Simulation summary

We ran SevenNet-0 (machine-learned potential) on monoclinic CoPdPt6Ge4 (No. 6) (remark: doubtful: it relaxed to a cell whose proportions differ from the given one's by over 8%) and found that its bulk elastic modulus is 126 GPa. We ran PET-OMat-S (machine-learned potential) on Ti5W (Amm2) and found that its bulk elastic modulus is 120 GPa.